Simulation summary

ωB97M-V/SMD//B3LYP-D4 run on aqueous cleavage of the Si-O bond of SiF-O at a bridgehead of the cage Si(OSiH2O)3SiH (a cluster model of SiO2) by HF, 3 further explicit waters, etchant at 1 mol/L, associative path (remark: this method missed its lab check; in ωB97M-V/SMD it lies below a neighboring minimum, so is no barrier from that side) finished: TS2 free energy referenced to the free reactants (H-transfer step, T = 25 °C) = 38.1 kJ/mol